Calculated properties

The Si_{Zn} defect in zinc telluride was studied in r2SCAN+rVV10 with HSE06 band edges, where its highest stable charge q equals 2 e.
Within r2SCAN+rVV10 with HSE06 band edges, the Hf_{Mo} defect in 2H-molybdenum diselenide (remark: a lower state may be missing) is found to have a highest stable charge q of 0.00 e.
C on O's site in wurtzite ZnO [P63mc] was studied in DD-RSH-CAM (remark: a further charge may be stable), where its highest stable charge q equals 4 e and its lowest stable net charge equals -1 e.
Within HSE, the Liᵢ defect in alpha-gallium(III) oxide [R-3c] (remark: a lower state may be missing; this method missed its lab check) is found to have a highest stable charge q of 1 e and a lowest stable net charge of 0.00 e.